First-principles data

harmonic transition-state theory on RPBE//rev-vdW-DF2 run on O2* dissociation to 2 O* on Cp/Rh(211) at 1.7 Cp/nm², 1.78 nm² cell (remark: it may split as it lands; the search may have missed a lower arrangement of the layer) finished: log10(k_f/s⁻¹) at 200 °C = 11.1, log10(k_f/s⁻¹) at 300 °C = 11.5, log10(k_f/s⁻¹) at 400 °C = 11.7
ωB97M-V without VV10//ωB97X-D3(BJ) run on gaseous Ir(iPr-amd)(C2H4), name: (N,N'-diisopropylacetamidinato)(ethylene)iridium (remark: not checked against measurements) finished: average static electronic dipole polarizability = 26.7 Å3
r2SCAN on r2SCAN+rVV10 geometries run on a-SiCN:H (21 at.% H, Si46N32C26H28), reaction Si-N + H2 → Si-H + H-N of one molecule with one Si-N bond, at the bond with the lowest transition state found (remark: barely checked against measurements; the glass is a bond-switching model; this glass's gap and easiest reactions may be those of defects; probably about 0.2 eV too low, to judge by coupled cluster on molecules) finished: E_act with respect to the molecule's most favorable state next to the bond = 0.74 eV
r²SCAN run on hexagonal ruthenium metal (space group #194), substitutional-interstitial Mo-H pair (Mo on the Ru site), 96-site supercell, 3.31 Å apart, sharing 3 host neighbours, H beside 6 Ru finished: excess relaxation volume of the pair over the two separated defects combined = -0.1 Å3, max. displacement of a matrix atom = 0.04 Å, Bader charge on Mo = 0.83 e, d_min(Mo-Ru) = 2.65 Å, displacement of Mo from the ideal lattice site = 0.01 Å, Bader charge on H = -0.20 e
r2SCAN+rVV10 run on a 5-atom Au cluster on α-cristobalite SiO2(101) with 2.4 OSiMe3 and 2.4 OH per nm², unreacted with the surface (remark: this method missed its lab check; may include a change of the surface itself; an atom lies within the surface; the flat form isn't level) finished: total energy difference, heaped or upright configuration minus flat-lying configuration = 0.02 eV
ωB97M(2) with measured sublimation enthalpies and rev-vdW-DF2's formation energy of the solid run on the reaction Mo(PF3)6(g) + 8/3 SiH3Cl(g) → MoSi2(s) + 2/3 SiCl4(g) + 6 PF3(g) + 4 H2(g) (remark: the same calculation in ωB97M-V missed its lab check) finished: ΔH(298 K) of reaction = 1.11 eV
HSE06 on r2SCAN geometries run on a-InGaZnO (In:Ga:Zn = 1:4:1), O atom (bonded to 2 Ga and 1 Zn; 2.75 Å from the defect) at interstitial H (charge -1; as H on metal; nearest metals In at 1.7 Å, Ga at 2.6 Å, In at 2.7 Å, Ga at 2.8 Å and Zn at 2.8 Å) (remark: such values missed their lab check; a learned potential made the glass; usually not the lowest form at this charge) finished: ¹⁷O QCC (C_Q) = 5.64 MHz
r²SCAN run on cubic rhodium monosilicide (space group #198), B20 structure, in shear on (001) along [010], other stresses relaxed finished: G (small strain) = 103 GPa
HSE06 run on 4H-carborundum, fluorine–gallium defect pair (F_i–Ga_Si), in its lowest form at each charge (remark: the pair may not be bound; not checked against measurements) finished: formation energy change ΔE_form at the VBM for defect charge -2 and a -1.5% hydrostatic change in cell volume = 297 meV, formation energy change ΔE_form at the VBM for defect charge -2 and a +1.5% hydrostatic change in cell volume = -291 meV, formation enthalpy change of the defect in charge state -2 with -2% equibiaxial strain in the (001) plane, Fermi energy at the valence-band edge = 557 meV, formation enthalpy change of the defect in charge state -2 with +2% equibiaxial strain in the (001) plane, Fermi energy at the valence-band edge = -885 meV, formation enthalpy change of the defect in charge state -2 with uniaxial loading along [100] to -1% strain, preferred orientation, Fermi energy at the valence-band edge = -1 meV, formation enthalpy change of the defect in charge state -2 with uniaxial loading along [100] to +1% strain, preferred orientation, Fermi energy at the valence-band edge = -223 meV
HSE06-D3(BJ)//r2SCAN+rVV10 run on hydrogen-passivated (2×1) reconstruction of the silicon (001) surface, outside the reaction site, reaction GeH3SiH3(g) → GeH3* + SiH3* (dissociative adsorption) at neighbouring atoms of two dimers in one row (bare Si and bare Si), 2.36 nm² cell (remark: r2SCAN+rVV10 missed its lab check on barriers) finished: energy barrier measured from the adsorbed state = 0.23 eV, E_TS − E(separated reactants) = -0.40 eV, overall kinetic barrier (largest cumulative energy climb between any state and a later one) = 0.23 eV
HSE06 (relaxed in HSE06) run on V_O+H complex in a-SnZnO with Sn:Zn = 2:1, mean over sites (remark: a learned potential made the glass; not checked against measurements; leaves out levels buried in the valence band, so may be too shallow; some of its traps are shallow in r2SCAN, and may ionise in a larger cell) finished: E_d − E_C (filled KS defect level), q = -1 = -0.94 eV
HSE06 on r2SCAN geometries run on Ga-Zn-O in the amorphous phase (Ga:Zn at. ratio 2:1), O atom (bonded to 3 Ga; to 2 Ga and 1 Zn without the defect; 1.71 Å from the defect) at interstitial H (charge -1; as a hydroxyl; nearest metals Ga at 2.4 Å, Ga at 2.4 Å, Ga at 2.6 Å, Ga at 2.9 Å and Ga at 3.0 Å) (remark: such values missed their lab check; a learned potential made the glass; metals trap two of the electrons; includes a lasting rearrangement of the glass) finished: ¹⁷O QCC (C_Q) = 3.26 MHz
r²SCAN run on cubic lithium fluoride (space group #225), in tension along [110], other stresses relaxed (remark: past the first instability in r2SCAN) finished: transverse strain along [001] at 30% tensile strain = -7.9 %, transverse strain along [001] at 32.5% tensile strain = -8.3 %, transverse strain along [001] at 35% tensile strain = -8.7 %
RPBE//rev-vdW-DF2 run on reaction AlCl3* → AlCl2* + Cl* on Al-terminated RuAl(100) precovered with 2.5 Me-amd per nm², 1.61 nm² cell, Me-amd: N,N'-dimethylacetamidinate (remark: the layer rearranges into a higher form than its reference, and a lower one may exist; the barrier may be too high, as the path starts above the reactants' lowest state; the saddle has no imaginary mode on a rigid slab) finished: activation energy (E_a) relative to the adsorbed reactant state = 0.59 eV
r²SCAN run on amorphous In-Ga-Zn oxide (In:Ga:Zn = 1:1:4), Ga atom (bonded to 4 O; 3.32 Å from the defect) at an O vacancy (charge 0; the missing O was bonded to 1 In, 1 Ga and 2 Zn; nearest metals Ga at 1.6 Å, Zn at 1.7 Å, In at 2.1 Å, Zn at 2.6 Å and Ga at 3.3 Å) (remark: such values missed their lab check; a learned potential made the glass) finished: C_Q (e²qQ/h) of ⁷¹Ga = -12.0 MHz, EFG asymmetry parameter η = 0.67
PBEsol ΔSCF on r2SCAN+rVV10 geometries run on bare β-Si3N4(0001), C atom (bonded to 3 H and C; one of 4 alike) of intact adsorbed Hf(NEtMe)4, coverage 0.67 per nm² (remark: not checked against measurements; the surface is metastable, as it has a lower form; partly dissociated, with a bond stretched by over 18%) finished: C 1s XPS chemical shift with respect to C bonded to 3 H and one C in gaseous tetrakis(ethylmethylamido)hafnium = 0.33 eV
r2SCAN+rVV10 run on isolated Co_ad on Ir(111) with a 1/4 ML Cl adlayer (remark: not checked against measurements; it has partly or wholly broken a bond of the surface; the slab's magnetism may be an artefact; the added element's arrangement is assumed) finished: lowest hopping diffusion barrier = 0.309 eV
PBEsol run on pristine Mo(110), band of the W-F stretch of F bonded to W (one mode per cell) at the reacting site after the step WF4* → WF3* + F* (earlier: WF6 dissociates at its bond to F, then the fragment gives F to the face), 1.1 nm² cell (remark: the product may have lower forms) finished: mean length of the bonds involved in the stretch = 1.897 Å
r²SCAN run on tetragonal diplatinum silicide (space group #139), silicon self-interstitial (Si_i) (remark: not checked against measurements; the path runs obliquely to this direction) finished: pressure derivative of the migration enthalpy, ∂H_m/∂p, for jumps within the basal plane = 5.1 Å3, unstable-mode frequency (magnitude) at the saddle point for a jump in the ab plane = 2.5 THz
r²SCAN run on rock-salt magnesia, sodium–nitrogen defect pair (Na_Mg–N_O), charge +4, Cs symmetry, local vibrational mode: the 3rd highest of 3 finished: fractional contribution of the defect's nitrogen atom to the kinetic energy of the mode = 0.54, mode kinetic energy fraction on O at 1.43 Å from the defect N atom (higher value of 2 such neighbors) = 0.08, mode kinetic energy fraction on O at 1.43 Å from the defect N atom (lower value of 2 such neighbors) = 0.08, fractional contribution to the kinetic energy of the mode from one oxygen atom located 1.47 Å from the defect nitrogen = 0.08, mode KE fraction on one Mg at 2.16 Å from defect N (higher of 2 values) = 0.02, lesser of the fractional contributions to the mode kinetic energy from the 2 Mg neighbours 2.16 Å away from the N of the defect = 0.02
HSE06 run on tungstenite (tungsten disulphide) (space group #194), titanium-for-tungsten substitution (Ti_W), net spin 1 μB at charge -1 and 0 μB at charge -2 (remark: an unsure charge correction) finished: configuration coordinate displacement ΔQ for the -1/-2 transition = 0.59 amu^½ Å, max. atomic displacement, -1/-2 = 0.02 Å
RPBE ΔSCF on r2SCAN+rVV10 geometries run on bare Co(0001), O atom (in C11H10Co2O5; bonded to C, and to Co of the surface; one of 3 alike) of the adsorbed product of the step CCTBA → CO* + C11H10Co2O5* (CCTBA dissociates at its Co-C bond), coverage 1.19 per nm² (remark: its lab check passed, but had no case like this; the product may have lower forms) finished: O 1s binding energy (referenced to the Fermi level, calibrated to one measured line) = 531.03 eV
HSE06 run on amorphous Al2O3 film on a β-Ga2O3(-201) substrate, O atom (bonded to 1 H at 0.97 Å and 3 Al at 1.97 to 2.02 Å; bonded to the added H; 0.9 Å into the amorphous Al2O3 from the interface) at interstitial H (charge +1; 0.5 Å into the amorphous Al2O3 from the interface) in a stack (remark: one small model of the interface; the glass has partly ordered) finished: ground-state O partial charge from intrinsic atomic orbitals = -0.72 e
ωB97M-V//ωB97X-D3(BJ) run on pre-reactive complex for gas-phase ligand exchange between Mo(CH3)Cl3 and Al(CH3)3 to form Mo(CH3)2Cl2 and Al(CH3)2Cl, triplet (remark: not checked against measurements) finished: enthalpy minus the summed enthalpies of the isolated reactants, all at 298 K = -36.0 kJ/mol
one-shot HSE06 on r2SCAN+rVV10 orbitals and geometries run on unsupported 6-cation-layer (100) slab cleaved from ferroelectric o-Hf0.5Zr0.5O2 (Pca21), polar axis c, Hf and Zr in alternate planes, 1×2 cell, bare, doped with 1 La for Hf and 1 F for O per 51 Å² cell, dopants in the second cation layer at the face with the lower vacuum level before doping (remark: not checked against measurements) finished: ΔE_sol for host + hexagonal La2O3 + HF → La-doped host + monoclinic HfO2 + H2O = -0.719 eV per La
rev-vdW-DF2 run on the reaction Ti(N(CH3)2)2Cl2* → Ti(CH3NCH2)(N(CH3)2)Cl2* + H* on Al-terminated γ-TiAl(110) precovered with 5.8 C2H5 per nm², 1.37 nm² cell (remark: the surface itself rearranges; may include a further rebuilding of the surface) finished: d_TS(C-H), breaking bond = 1.95 Å, absolute value of the transition-state imaginary frequency, frozen slab = 382 cm⁻¹, Q_ads^TS (Bader, net) = -0.31 e, zero-point vibrational energy correction to the forward reaction barrier = -0.17 eV
RPBE//rev-vdW-DF2 run on reaction Co(acac)2* → Co(CH3C(O)CHC(CH2)O)(acac)* + H* on Si-terminated CoSi2(111) precovered with 4.7 I per nm², 1.49 nm² cell, acac: acetylacetonate (remark: the layer rearranges into a higher form than its reference, and a lower one may exist; the reactant is unbound in this method, so this means little) finished: activation energy (E_a) relative to the adsorbed reactant state = 2.46 eV
HSE06 on r2SCAN geometries run on cubic gallium(III) arsenide (space group #216), O substituting for As at the Ga-core vacancy-type Frank partial dislocation, Burgers vector 1/3⟨111⟩, line along ⟨110⟩, fault plane (111), lowest core structure found, one defect per 16.0 Å of line (remark: not checked against measurements) finished: most stable charge state at the dislocation core with the Fermi level at mid-gap = 1 e, thermodynamically stable defect charge state in bulk, midgap Fermi level = 1 e, charge transition level ε(+1/-1) in the bulk, relative to the VBM = 0.97 eV
PBEsol on r2SCAN geometries run on rearranged form of amorphous HfO2 with F, then modified (O replaced by 2 F: 0.8 per nm²), recoil ejection of HfF from the surface, kick along the outward normal to the group HfF as a whole, which has 2 Hf-O and 5 Hf-F bonds to the surface and whose Hf lies 1.77 Å below the highest atom, 1.19 nm² cell at 0 K (remark: not checked against measurements; a learned potential made the glass) finished: rigid separation energy of neutral HfF from the surface (no atoms relaxed) = 20.08 eV
optB86b-vdW on r2SCAN geometries run on WC (space group P-6m2), Ga migration by the interstitial mechanism (remark: not checked against measurements) finished: in-plane migration barrier, (001) plane = 1.96 eV, upper bound on the 3D migration barrier = 5.36 eV, highest saddle-point energy along the Ga diffusion path relative to bulk Ga = 10.07 eV
HSE06 on r2SCAN geometries run on In-Ga-O in the amorphous phase (In:Ga at. ratio 1:2), Ga atom (bonded to 4 O; 3.64 Å from the defect) at an O vacancy holding one H (charge -1; as H on metal; the missing O was bonded to 2 In and 1 Ga; nearest metals Ga at 1.6 Å, In at 2.4 Å, In at 2.5 Å, Ga at 3.2 Å and Ga at 3.4 Å) (remark: such values missed their lab check; a learned potential made the glass; metals trap two of the electrons, and in HSE06 such forms are almost never as stable as charge +1; includes a lasting rearrangement of the glass; the sign means little, as η is near 1) finished: C_Q (e²qQ/h) of ⁷¹Ga = 13.7 MHz
harmonic transition-state theory on rev-vdW-DF2 run on AlI3* → AlI2* + I* on Al/Ni-terminated NiAl(110) with 2.4 acac per nm², 1.64 nm² cell, acac: acetylacetonate (remark: this method missed its lab check on clean surfaces' barriers; the saddle has no imaginary mode on a rigid slab; DFT didn't follow the whole path; may be too fast, as any rise to the separated fragments isn't counted) finished: log10 of the probability of reaction per impinging gas molecule at 300 °C, provided the layer does not block it = 0.0